First-principles data

Formula; Space group; Method; Formation energy from the elements [eV/atom]; experimental value
B2 ZrRu; Pm-3m; LDA; -0.6; formation enthalpy -150 kJ/mol (calorimetry)
potassium red bronze (KMo3O9); -; r2SCAN0; -2.1; -